Calculated properties

polar orthorhombic HfO2 (space group 29) with cation-site La at 6.25% and compensating O vacancies on 1.56% of the O sublattice, ε = +2% (biaxial), (001) film, Hf30La2O63 SQS supercell, uniform P reversal, oxygen moving across the cation planes via a Pbcm structure by r2SCAN+rVV10 (remark: not checked against measurements) -> activation barrier for ferroelectric switching 161.1 meV per formula unit, total energy change on polarization reversal with the dopant configuration frozen 7.4 meV per formula unit, ½ΔP on switching, c-axis component 69.6 μC/cm2
a-InZnO (In:Zn = 1:5), O atom (bonded to 2 In and 2 Zn; 3.18 Å from the defect) at interstitial H (charge +1; as a hydroxyl; nearest metals Zn at 2.2 Å, Zn at 2.4 Å, Zn at 2.5 Å, Zn at 2.6 Å and Zn at 3.0 Å) by HSE06 on r2SCAN geometries (remark: such values missed their lab check; a learned potential made the glass; includes a lasting rearrangement of the glass) -> nuclear quadrupole coupling constant C_Q of ¹⁷O 2.66 MHz
lone Mn adatom at a square-microfaceted A step on Mg(0001) by transition-state theory on RPBE with r2SCAN+rVV10's prefactor (remark: the same calculation in r2SCAN+rVV10 missed its lab check on barriers; the adatom is metastable, as it's lower once it enters or rearranges the surface) -> step-down hop rate per path at 25 °C 5.3e+08 s⁻¹, step-down hop rate per path at 100 °C 2.8e+09 s⁻¹, step-down hop rate per path at 250 °C 1.8e+10 s⁻¹, step-down hop rate per path at 400 °C 5.1e+10 s⁻¹
a shorted capacitor of polar (Pca21) HfO2 (001) between W(110) electrodes, 8 cation planes thick, bcc W strained to fit the film, abrupt single-domain model, polarization counted from cubic fluorite, with 1/2 H added for each outermost cation at its top interface, polarized toward the top interface, planes counted from the interface that the polarization points away from by r2SCAN+rVV10 (remark: not checked against measurements) -> average Bader charge of the cations in cation plane 1 2.44 e, average Bader charge of the cations in cation plane 2 2.65 e, average Bader charge of the cations in cation plane 3 2.65 e, average Bader charge of the cations in cation plane 4 2.65 e, average Bader charge of the cations in cation plane 5 2.66 e, average Bader charge of the cations in cation plane 6 2.66 e
amorphous In-Ga-Zn oxide (In:Ga:Zn = 3:1:1), O atom (bonded to 1 In and 2 Ga; 3.44 Å from the defect) at interstitial H (charge +1; as a hydroxyl; nearest metals In at 2.6 Å, Ga at 2.7 Å, In at 2.7 Å, In at 2.8 Å and In at 2.8 Å) by r2SCAN meta-GGA (remark: such values missed their lab check; a learned potential made the glass) -> nuclear quadrupole coupling constant C_Q of ¹⁷O 5.28 MHz, EFG tensor asymmetry 0.78
bare AlN(10-10) surface, reaction GaCl3(g) → GaCl2* + Cl* (dissociative adsorption; GaCl2 goes to the N atom and Cl to the Al atom) at two top atoms that face each other across a trough (bare Al and bare N), surface cell area 1.23 nm² by r2SCAN+rVV10 (remark: this method missed its lab check on barriers; other bonds change too) -> transition-state energy relative to the adsorbed state 0.25 eV, transition state energy with respect to the isolated reactants -3.73 eV, energy barrier of the reverse step 0.05 eV
α-cristobalite SiO2(101) with 4.9 single silanols per nm², gain peak (mostly the antisymmetric Si-O stretch of O bonded to two Si) in the infrared difference spectrum (after less before, reacting groups only, field normal to the surface, 20 cm-1 line width) of the step O-H* + SiMe3(NEt2) → O-SiMe2(NEt2)* + CH4, 1.6 nm² cell by r2SCAN+rVV10 (remark: such values missed their lab check in r2SCAN+rVV10; the product may have lower forms) -> harmonic vibrational wavenumber ν̃ 1111 cm⁻¹
elementary step RhCl(CO)2* → Rh(CO)2* + Cl* on C2H5-covered Rh(111) with 5.0 preadsorbed C2H5 per nm², 1.01 nm² surface supercell by harmonic transition-state theory on optB88-vdW//rev-vdW-DF2 (remark: the same calculation in rev-vdW-DF2 missed its lab check on clean surfaces' barriers; may be too fast, as any rise to the separated fragments isn't counted) -> common logarithm of the reaction probability per surface collision from the gas phase at 300 °C, layer blocking not included 0.0
a-InGaZnO (In:Ga:Zn = 1:2:1), Ga atom (bonded to 4 O; to 5 O without the defect; 3.63 Å from the defect) at an O vacancy with one H 3.3 Å away (charge -1; as H on metal; the missing O was bonded to 2 Ga and 1 Zn; the metals nearest to the vacant site are In at 1.5 Å, Ga at 1.8 Å, Zn at 2.1 Å, In at 3.2 Å and Ga at 3.3 Å) by r2SCAN meta-GGA (remark: such values missed their lab check; a learned potential made the glass; metals trap two of the electrons, and in HSE06 such forms are almost never as stable as charge +1) -> ⁷¹Ga quadrupolar coupling constant C_Q 15.5 MHz, EFG tensor asymmetry 0.48
fluorine-terminated silicon (100) in the 2×1 reconstruction (one F at each end of every dimer), one impact of a neutral 50 eV Ar atom, normal incidence, aimed 0.1 Å from the highest Si atom, on a line passing 0.59 Å from an F 1.5 Å above the top and 0.10 Å from an Si at the top, slab at 0 K, depths below the host's highest atom, negative above it by r2SCAN molecular dynamics (remark: one trajectory, not a mean) -> instantaneous separation r between the projectile and its nearest neighbour at 25.8 fs 1.96 Å, instantaneous separation r between the projectile and its nearest neighbour at 34.4 fs 1.93 Å, instantaneous separation r between the projectile and its nearest neighbour at 73.3 fs 2.84 Å, instantaneous separation r between the projectile and its nearest neighbour at 114.2 fs 2.78 Å, instantaneous separation r between the projectile and its nearest neighbour at 149.9 fs 2.88 Å, instantaneous separation r between the projectile and its nearest neighbour at 203.9 fs 3.39 Å
rutile GeO2, Cu substitutional on Ge, charge +1, spin 2, about C2v symmetry, nucleus: Cu with 6 O at 1.90 to 1.98 Å, part of the defect and with the most spin by PBEsol on HSE06 geometries (remark: not a gapped ground state in this method) -> integrated spin magnetization in the atom's Voronoi volume 0.989 electrons
the reaction HCHO* → CH2* + O* on Ru(0001) precovered with 3.1 Me-amd per nm², 1.59 nm² cell, Me-amd: N,N'-dimethylacetamidinate by r2SCAN+rVV10//rev-vdW-DF2 (remark: the same calculation in rev-vdW-DF2 missed its lab check on clean surfaces' barriers; any barrier to entering the layer is left out) -> transition-state energy relative to the gas-phase reactant -0.51 eV
rhombohedral perovskite LaAlO3, complex formed by a Mg substitutional on Al and an O vacancy defect, lowest-energy configuration for each charge state by HSE06 hybrid DFT (remark: rough, as the host's stress is far from linear; not checked against measurements) -> hydrostatic strain-induced shift in formation energy for charge state q = -1 at ΔV/V = -1.5%, with EF at the valence band maximum 90 meV, hydrostatic strain-induced shift in formation energy for charge state q = -1 at ΔV/V = +1.5%, with EF at the valence band maximum -99 meV, ΔE_form (+2% biaxial strain, (001) plane, q = -1, EF at VBM) -326 meV, change in defect formation energy at -1% strain under uniaxial stress along [100] for charge state -1, most favorable orientation, Fermi level at the VBM -87 meV, change in defect formation energy at +1% strain under uniaxial stress along [100] for charge state -1, most favorable orientation, Fermi level at the VBM -100 meV
reaction cyclo[CH(SiCl3)CHCHCHCH]* → cyclo[CH(SiCl2)CHCHCHCH]* + Cl* on Si/Ti-terminated C54-TiSi2(131) (axes a < b < c) by RPBE//rev-vdW-DF2 (remark: not checked against measurements) -> ΔrE for separately adsorbed species -1.74 eV
B-Nb2O5, Rh substitutional on Nb, using elemental reference phases for the atomic chemical potentials by HSE06 hybrid DFT (remark: a hybrid suits this metal reservoir poorly; not checked against measurements) -> ΔHf (EF = E_VBM + Eg/2) 8.32 eV, most stable charge state with the Fermi level at midgap -2 e, defect formation energy ΔHD,q (q = +1, EF = EV) 7.65 eV, defect formation energy ΔHD,q (q = 0, EF = EV) 8.74 eV, defect formation energy ΔHD,q (q = -1, EF = EV) 10.55 eV, defect formation energy ΔHD,q (q = -2, EF = EV) 12.40 eV
zinc-blende BAs, complex formed by a Si substitutional on As and interstitial H, charge state 0 by r2SCAN meta-GGA (remark: such values missed their lab check; one k-point can split like atoms by about 0.3 eV) -> initial-state As 3d core-level binding-energy shift relative to the perfect crystal, averaged over 2 atoms 3.1 Å from the defect center 0.04 eV, As 3d BE(defective) − BE(pristine), initial state only, 2-atom mean for the lower-valued of 2 kinds of site at 3.2 Å from the defect centre -0.02 eV, As 3d BE shift vs. defect-free bulk in the initial-state approximation (single atom 3.2 Å from the defect centre, higher-valued of 2 environments at this distance) 0.12 eV, initial-state ΔBE(As 3d) vs. defect-free crystal (single atom at r = 3.7 Å from defect center) -0.03 eV, initial-state As 3d core-level binding-energy shift relative to the perfect crystal, averaged over 2 atoms 3.8 Å from the defect center 0.02 eV
bixbyite In2O3, C substitutional on O, charge +3, spin 1/2, about C1 symmetry, nucleus: In with 5 O at 2.11 to 2.18 Å, 3.32 Å from the atom with the most spin by DD-PBE0 on HSE06 geometries (remark: this charge is never the stable one; the isotropic part lacks core polarization) -> isotropic hyperfine coupling constant a_iso for ¹¹⁵In 916 MHz, axial component of the ¹¹⁵In hyperfine tensor, (A∥ − a_iso)/2 35.4 MHz
monoclinic HfO2, complex formed by a Lu substitutional on Hf and a W substitutional on Hf, charge 0, spin 1/2, about C1 symmetry, nucleus: O with 1 W at 1.93 Å and 2 Hf at 2.15 to 2.17 Å, 1.93 Å from the atom with the most spin by PBEsol on HSE06 geometries (remark: the sign means little, as η is near 1) -> ¹⁷O NQCC -2.23 MHz
ceria (CeO2) (space group Fm-3m), Ca on Ce's site by r2SCAN with HSE06 band edges (remark: r2SCAN misplaces the host's 4f levels; the host's gap may be too narrow; the carriers probably lie mostly on the host's atoms) -> E(+1/-2) - E_VBM 1.06 eV, E_CBM - E(+1/-2) 2.57 eV
reconstructed OH-terminated amorphous InGaZnO4 surface with 1.7 HCl/nm² added, recoil ejection of Cl from the surface, 1.16 nm² slab at 0 K, outermost Cl launched along the outward normal, 1 bond to substrate Ga by r2SCAN+rVV10 on r2SCAN geometries (remark: not checked against measurements; a learned potential made the glass) -> vertical dissociation energy for removing a neutral chlorine atom at fixed geometry 4.70 eV
reaction NiCp(NO)* → Ni(cyclo[CCHCHCHCH])(NO)* + H* on Ni-terminated δ-Ni2Si(100) (axes b < a < c) precovered with 15.3 Si per nm², 1.05 nm² surface supercell by harmonic transition-state theory on optB88-vdW//rev-vdW-DF2 (remark: the same calculation in rev-vdW-DF2 missed its lab check on clean surfaces' barriers; a lower path, on which other bonds change too, may exist) -> log10 of the forward rate coefficient in s⁻¹ at 200 °C -11.2, log10 of the forward rate coefficient in s⁻¹ at 300 °C -7.1, log10 of the forward rate coefficient in s⁻¹ at 400 °C -4.1, log10 of the fraction of gas-phase collisions with the surface that lead to reaction at 300 °C -1.3
carbon substituting for oxygen together with added fluorine near the amorphous Al2O3/amorphous InGaZnO4 interface, within non-crystalline InGaZnO4, 2.8 Å from interface no. 1 by HSE06 hybrid DFT (remark: one site in one model; the glass itself may hold the carrier; includes a wider rearrangement of the stack; an unsure charge correction; this method missed its lab check) -> defect level (+5/+3) above EV of a-InGaZnO4 2.57 eV
a shorted capacitor of tetragonal (P4mm) PbTiO3 (001) between Fe(001) electrodes, 17 cation planes thick, ending in TiO2, bcc Fe strained to fit the film, abrupt single-domain model by LDA on r2SCAN+rVV10 geometries (remark: the same calculation in r2SCAN+rVV10 missed its lab check; carriers spilled into the film in r2SCAN+rVV10, so barriers and fields reflect a pinned band edge, not the interface; electrons in the film probably pin an interface's barrier; includes any change in the interface's bonding) -> ferroelectric modulation of the electron barrier height (polarisation away from minus towards the electrode) 0.50 eV
hexagonal La2O3, complex formed by a N substitutional on O and a N substitutional on O, charge +3, spin 1/2, on the O site with 4 La at a mean 2.39 Å and the O site with 4 La at a mean 2.39 Å, about Ci symmetry, nucleus: O with 4 La at 2.38 to 2.46 Å, 2.87 Å from the atom with the most spin, mean of 2 alike by r2SCAN on HSE06 geometries (remark: in a test radical the isotropic part was over 25% off the all-electron value) -> isotropic hyperfine parameter a for ¹⁷O -3.97 MHz, ¹⁷O anisotropic HFCC A_aniso (A∥ = A_iso + 2A_aniso) -2.21 MHz
orthorhombic RhSi (space group Pnma), Hf substitutional on Rh, Δμi ≤ 0 and vacancy E_f ≥ 0 as the only bounds on the rich limits, no limits from other compounds by PBEsol on r2SCAN geometries (remark: not checked against measurements; may not be converged with the cell's size) -> Hf impurity formation energy in the Rh-rich limit, referenced to bulk Hf 1.61 eV, Hf impurity formation energy in the Si-rich limit, referenced to bulk Hf -0.16 eV
α-Al2O3, complex formed by a Si substitutional on Al and a Zn substitutional on Al, lowest-energy configuration for each charge state by r2SCAN meta-GGA (remark: the pair may not be bound; not checked against measurements) -> relaxation volume in charge state -2 with the Fermi level at the valence band maximum 14.9 Å3, defect relaxation volume in charge state -2 at EF = E_CBM -1.0 Å3, strain derivative of the defect formation energy, dE_f/dε, for biaxial tension in the (001) plane, q = -2, EF at the VBM -605 meV/%, rate of change of the formation energy with uniaxial-stress tensile strain along [100], q = -2, Fermi energy at the valence band edge, lowest value over orientations -237 meV/%, upper limit over orientations of the formation energy vs. tensile strain slope, uniaxial stress along [100], charge -2, Fermi energy at the valence band edge -197 meV/%
a-GaZnO (Ga:Zn = 1:5), Ga atom (with a share of the trapped electrons; neighbours O at 1.91, 1.98 and 1.99 Å; nearest metal Zn at 2.44 Å; 1.62 Å from the defect) at an O vacancy holding one H (charge -1; as H on metal; the missing O was bonded to 1 Ga and 3 Zn; nearest metals Ga at 1.6 Å, Zn at 1.8 Å, Zn at 2.1 Å, Zn at 2.7 Å and Ga at 3.2 Å) by r2SCAN meta-GGA (remark: such values missed their lab check; a learned potential made the glass; metals trap two of the electrons, and in HSE06 such forms are almost never as stable as charge +1) -> ⁷¹Ga quadrupolar coupling constant C_Q -27.7 MHz, EFG tensor asymmetry 0.69
SiH2Cl2* → SiH2Cl* + Cl* over Si-terminated CoSi2(111) in the presence of 1.3 iPr-amd per nm², 1.49 nm² cell, iPr-amd: N,N'-diisopropylacetamidinate by r2SCAN+rVV10//rev-vdW-DF2 (remark: the same calculation in rev-vdW-DF2 missed its lab check on clean surfaces' barriers) -> forward barrier Ea,fwd, referenced to the adsorbed reactant 0.94 eV, reverse barrier referenced to the products adsorbed separately 2.11 eV, transition-state energy relative to the gas-phase reactant 0.57 eV
gaseous IrCl2Br2, name: dibromodichloroiridium by G0W0@ωB97X-D3(BJ)//ωB97X-D3(BJ) (remark: not checked against measurements; a ground state's spin is unsure) -> ionization energy of occupied level 7, counted from the highest, degenerate levels grouped 11.1 eV, ionization energy of occupied level 8, counted from the highest, degenerate levels grouped 11.4 eV, ionization energy of occupied level 9, counted from the highest, degenerate levels grouped 12.2 eV, ionization energy of occupied level 10, counted from the highest, degenerate levels grouped 12.5 eV, ionization energy of occupied level 11, counted from the highest, degenerate levels grouped 12.8 eV, ionization energy of occupied level 12, counted from the highest, degenerate levels grouped 13.6 eV
diamond (C), substitutional Pd impurity, charge -1, spin 3/2, about Td symmetry, nucleus: C with 4 C at 1.49 to 1.56 Å, 2.58 Å from the atom with the most spin, mean of 12 alike by PBEsol on HSE06 geometries -> A_iso(¹³C) -1.63 MHz, ¹³C anisotropic hyperfine parameter b (A∥ = a + 2b) 0.56 MHz, integrated spin magnetization in the atom's Voronoi volume 0.017 electrons
CuAl2 (space group I4/mcm), Ru-C pair (Ru on Cu's site and interstitial C), θ phase structure, 96-site supercell, 5.74 Å apart, sharing no host neighbours, C beside 4 Al by r2SCAN meta-GGA (remark: not checked against measurements; may not be converged with the k-mesh) -> pair binding energy (positive when binding is favorable) -0.022 eV
Ag in place of one Ni atom 4.0 Å below the ferromagnetic Ni(111) surface by RPBE on rescaled rev-vdW-DF2 geometries (remark: the same calculation in rev-vdW-DF2 missed its lab check on pure metals) -> E_sub (Ag from Ag(s), Ni to FM Ni(s)) 1.17 eV